First-principles data

According to r²SCAN, against HSE06's band edges, an Ar interstitial (Ar_{i}) in HfB2O5 [No. 14] has an EC − ED of 4.67 eV and a depth of the defect's deepest level from the nearer band edge of 1.61 eV. At the a hydrogen-like model (on r²SCAN+rVV10's band mass) level, a H interstitial (H_{i}) in Mg3CdTe4 [No. 194] (remark: a hydrogen-like estimate) shows an EC − ED of 0.01 eV and a depth of the defect's deepest level from the nearer band edge of 0.01 eV. According to r²SCAN, against HSE06's band edges, a H interstitial (H_{i}) in AlSb [No. 186] has an EC − ED of 1.14 eV, a depth of the defect's deepest level from the nearer band edge of 0.60 eV, an acceptor CTL w.r.t. VBM of 0.60 eV and a H⁺ interstitial formation energy at the valence band edge of 1.36 eV. At the r²SCAN, against HSE06's band edges level, a H interstitial (H_{i}) in orthorhombic Sc2W3O12 shows an EC − ED of 1.38 eV, an acceptor CTL w.r.t. VBM of 4.36 eV, a depth of the defect's deepest level from the nearer band edge of 1.38 eV and a ΔE_form(H_i, q = +1, EF = E_VBM) for a H2 gas reservoir of -2.33 eV. According to a hydrogen-like model (on r²SCAN's band mass), a H interstitial (H_{i}) in Zn3N2 [No. 206] (remark: a hydrogen-like estimate) has an EC − ED of 0.00 eV and a depth of the defect's deepest level from the nearer band edge of 0.00 eV. According to r²SCAN, against HSE06's band edges, N on O's site in MgAlBO4 [Pnma] has an EC − ED of 6.76 eV, an acceptor CTL w.r.t. VBM of 2.96 eV and a N defect level depth (deepest level) of 2.96 eV. At the r²SCAN+rVV10, against HSE06's band edges level, a H interstitial (H_{i}) in CuHgAlTe3 [No. 21] shows an EC − ED of 0.78 eV, an acceptor CTL w.r.t. VBM of 0.44 eV, a depth of the defect's deepest level from the nearer band edge of 0.44 eV and a H⁺ interstitial formation energy at the valence band edge of 1.27 eV. According to r²SCAN+rVV10, against HSE06's band edges, a H interstitial (H_{i}) in monoclinic Cu2GeS3 has an EC − ED of 0.50 eV, an acceptor CTL w.r.t. VBM of 0.74 eV, a depth of the defect's deepest level from the nearer band edge of 0.50 eV and a H⁺ interstitial formation energy at the valence band edge of 1.10 eV.